DFT results

Formula & System & Functional & Remark & r(F-Al) [angstrom] & Length of the F-Hf bond to the adsorbed species [angstrom] \\
\hline
amorphous Al₂O₃ bearing 7.2 fluorine atoms per square nanometer & surface F atom (bonded to Al, and to Hf of the adsorbate; 0.5 Å below the adsorbate-free surface's top heavy atom; one of 2 alike) beside reacted HfCl4 (split into Cl3Hf (on F and O) and Cl (on Al)), coverage 0.90 × 10¹⁴ cm⁻² & r2SCAN+rVV10 & one small patch, and a learned potential made the glass; the surface is metastable, as it has a lower form; other products may be lower & 1.73 & 2.26 \\